Simulation summary

gallium(III) iodate in P63, No. 173 by r2SCAN => mass-specific isochoric heat capacity at 298 K 0.415 J/(g K)